Calculated properties

## Ga3P2Sb (Imm2, orthorhombic)
MACE-MPA-0 (machine-learned potential) results
elastic Debye temperature θD: 329.5 K

## ordered Sn0.1Si0.4Ge0.5 (I-4m2, tetragonal)
GFN1-xTB (tight binding) results
remark: doubtful: the gap is so narrow that the bands may be inverted
conduction-band effective mass: 0.24 m_0